Computed values

rev-vdW-DF2 predicts that atomic C on the Al-terminated θ-CuAl2(001) surface (most favorable site, 1.4 C atoms nm⁻²) has a maximum host-atom displacement Δr_max of 0.48 Å and a host strain energy E_strain of 0.63 eV.

rev-vdW-DF2 gives interstitially dissolved H in the subsurface region of NiAl(110) terminated by Al and Ni (H areal density 1.4 nm⁻², energetically preferred site in the top 2.15 Å of the solid) a maximum host-atom displacement Δr_max of 0.16 Å and a host strain energy E_strain of 0.18 eV.

rev-vdW-DF2 predicts that subsurface interstitial F under the Si-terminated tetragonal WSi2(112) surface (1.2 F atoms/nm², most stable site 2.15 to 4.3 Å deep) (remark: metastable, as a structure with a displaced host atom lies lower) has a maximum host-atom displacement Δr_max of 0.97 Å and a host strain energy E_strain of 2.20 eV.

rev-vdW-DF2 gives H* on Ru(0001) (most favorable site, 1.7 H atoms nm⁻²) a maximum host-atom displacement Δr_max of 0.02 Å and a host strain energy E_strain of 0.01 eV.

rev-vdW-DF2 predicts that subsurface interstitial H in stepped Mo(321) (14.4 H/nm² adlayer (8 per cell), weakest-bound atom placed in its most stable position at most 2.15 Å beneath the surface, all others adsorbed) has a greatest distance moved by a host atom under the combined influence of the cell's H atoms of 0.22 Å and a H-induced host strain energy (supercell total for all H atoms) of 0.68 eV.

rev-vdW-DF2 gives S absorbed interstitially just under the (111) surface of Ir (S coverage of 1.7 atoms/nm², most favorable site 2.15 to 4.3 Å beneath the surface) (remark: a host atom moved far off its site) a maximum host-atom displacement Δr_max of 1.40 Å and a host strain energy E_strain of 4.32 eV.

rev-vdW-DF2 predicts that H* on Pt(111) (most favorable site, 2.1 H atoms nm⁻²) has a maximum host-atom displacement Δr_max of 0.12 Å and a host strain energy E_strain of 0.04 eV.

rev-vdW-DF2 predicts that H* on W(110) (most favorable site, 1.8 H atoms nm⁻²) has a maximum host-atom displacement Δr_max of 0.03 Å and a host strain energy E_strain of 0.02 eV.

rev-vdW-DF2 gives N absorbed interstitially just under the (111) surface of Rh (10.6 N/nm² adlayer (6 per cell), weakest-bound atom placed in its most stable position at most 2.15 Å beneath the surface, all others adsorbed) a greatest distance moved by a host atom under the combined influence of the cell's N atoms of 0.76 Å and a N-induced host strain energy (supercell total for all N atoms) of 2.48 eV.

rev-vdW-DF2 gives an adatom of oxygen on the TaSi₂(10-12) surface terminated by silicon atoms (most favorable site, 1.0 O atoms nm⁻²) a maximum host-atom displacement Δr_max of 0.74 Å and a host strain energy E_strain of 0.48 eV.